Computed values

| Formula | Space group | Case | Theory | Remark | Result |
|---|---|---|---|---|---|
| Pd₃Te₂(110) | Cmcm, No. 63 | 11.1 Å thin film | DFT-PBEsol | doubtful | DOS within ~0.2 eV of E_F 0.492 states/eV per atom |
| Sr3AgIn | - | (001) film, about 11 Å thick ({110} on the underlying tetragonal axes) | vdW-DF-C09 | doubtful | DOS within ~0.2 eV of E_F 0.923 states/eV per atom |
| Sc₃NiZn₂(110) | P4/mmm, No. 123 | 4.6 Å thin film | DFT-PBEsol | - | DOS within ~0.2 eV of E_F 1.225 states/eV per atom |
| AuCu₄(110) | I4/m, No. 87 | 12.4 Å thin film | DFT-HSE06 | - | DOS within ~0.2 eV of E_F 0.266 states/eV per atom |
| LaCoZn(10-10) | P-62m, No. 189 | 12.1 Å thin film | DFT-HSE06 | - | DOS within ~0.2 eV of E_F 0.406 states/eV per atom |
| Pd₂In(010) | Pnma, No. 62 | 10.4 Å thin film | DFT (LDA) | - | DOS within ~0.2 eV of E_F 0.422 states/eV per atom |
| FeCo₂Pt₅Ni₂ | P2/m, No. 10 | - | DFT-HSE06 | - | DOS within ~0.2 eV of E_F 0.308 states/eV per atom; spin polarisation near the Fermi level -29.09 %; largest atomic spin magnetic moment 3.552 μB |
| TbIr₂Si₂(100) | I4/mmm, No. 139 | 8.1 Å thin film | DFT-r2SCAN | - | DOS within ~0.2 eV of E_F 0.670 states/eV per atom; spin polarisation near the Fermi level -10.16 %; largest atomic spin magnetic moment 5.844 μB |
| Hf2Ta2C3 | C2/m | - | r2SCAN+SOC | - | DOS within ~0.2 eV of E_F 0.282 states/eV per atom |
| RuCo6 | R-3 | (10-11) surface, 12.4 Å film | r2SCAN+rVV10 | - | DOS within ~0.2 eV of E_F 0.777 states/eV per atom; spin polarisation near the Fermi level -61.28 %; largest atomic spin magnetic moment 2.174 μB |
| NbRu3Ge2 | P4/mmm | - | DFT-PBEsol | - | DOS within ~0.2 eV of E_F 0.558 states/eV per atom; G_H 84.09 GPa; isotropic Young's modulus in the Voigt–Reuss–Hill (VRH) scheme 226.5 GPa; second-order elastic constant C11 374.3 GPa; second-order elastic constant C12 155.7 GPa; second-order elastic constant C13 201.8 GPa |
| Ni₄Cu₃Al(100) | I4/mmm, No. 139 | 9.0 Å thin film | HSE12s | - | DOS within ~0.2 eV of E_F 0.347 states/eV per atom |
| Ti₃Se | Cmcm, No. 63 | - | r2SCAN+D3(BJ)-ATM | - | DOS within ~0.2 eV of E_F 0.697 states/eV per atom |
| Zr₄AuAg(101) | P4/mmm, No. 123 | 12.5 Å thin film | DFT-r2SCAN | - | DOS within ~0.2 eV of E_F 0.773 states/eV per atom |
| BaZrP₂ | R-3m, No. 166 | - | r2SCAN+SOC | - | DOS within ~0.2 eV of E_F 0.133 states/eV per atom |
| AuAg₄ | - | (110) slab, around 9 Å thick, {210} surface in the parent cubic setting, substitutional Pd on the outermost Ag sites | BEEF-vdW | doubtful | DOS within ~0.2 eV of E_F 0.338 states/eV per atom |
| Zr₄ZnIn(110) | C2/m, No. 12 | 3.6 Å thin film | DFT-r2SCAN | doubtful | DOS within ~0.2 eV of E_F 0.880 states/eV per atom |
| Ru₂Co(0001) | P-3m1, No. 164 | 12.6 Å thin film | optB88-vdW | - | DOS within ~0.2 eV of E_F 1.566 states/eV per atom; spin polarisation near the Fermi level -6.40 %; largest atomic spin magnetic moment 0.802 μB |
| Nb₅Pd₂(100) | I4/mmm, No. 139 | 4.9 Å thin film | rev-vdW-DF2 | - | DOS within ~0.2 eV of E_F 0.918 states/eV per atom |
| CeY3S6 | P21/m | (010) surface, 7.8 Å film | DFT-PBEsol | - | DOS within ~0.2 eV of E_F 0.821 states/eV per atom; largest atomic spin magnetic moment 0.868 μB |
| Ta2W3Mo2 | R-3m | (10-11) surface, 11.4 Å film | DFT-HSE06 | - | DOS within ~0.2 eV of E_F 0.518 states/eV per atom |
| Sc₅RuPd₄(110) | P4/mmm, No. 123 | 6.9 Å thin film | DFT-r2SCAN | doubtful | DOS within ~0.2 eV of E_F 0.720 states/eV per atom |
| HfTiMo₂N₄(010) | C2/m, No. 12 | 5.8 Å thin film | DFT (LDA) | - | DOS within ~0.2 eV of E_F 0.432 states/eV per atom |
| HfAlC₂(110) | P4/mmm, No. 123 | 9.0 Å thin film | DFT-HSE06 | doubtful | DOS within ~0.2 eV of E_F 0.450 states/eV per atom |
| YbZnSn(11-20) | P6₃mc, No. 186 | 9.2 Å thin film | DFT-r2SCAN | doubtful | DOS within ~0.2 eV of E_F 1.831 states/eV per atom |
| CuAl₅ | P4/mmm, No. 123 | - | DFT-PBEsol | - | DOS within ~0.2 eV of E_F 0.371 states/eV per atom |
| Ta₅Pd | Cmmm, No. 65 | - | DFT-r2SCAN | - | DOS within ~0.2 eV of E_F 0.836 states/eV per atom |
| BaPt₂Zn₂(100) | I4/mmm, No. 139 | 10.8 Å thin film | BEEF-vdW | doubtful | DOS within ~0.2 eV of E_F 0.342 states/eV per atom |
| Rb₂TcBr₂I₄(110) | C2/m, No. 12 | 12.3 Å thin film | DFT-r2SCAN | - | DOS within ~0.2 eV of E_F 1.410 states/eV per atom |
| Ba₄PoI₄ | C2/m, No. 12 | - | DFT-HSE06 | - | DOS within ~0.2 eV of E_F 0.400 states/eV per atom |
| Y₄Ir₂Pd(10-11) | R-3m, No. 166 | 4.1 Å thin film | DFT-r2SCAN | - | DOS within ~0.2 eV of E_F 0.703 states/eV per atom |
| RuNiCu2 | R3m | - | HSE03 | doubtful: the cells may be in different spin or electronic states, so their differences needn't come from the stated change | DOS within ~0.2 eV of E_F 0.589 states/eV per atom |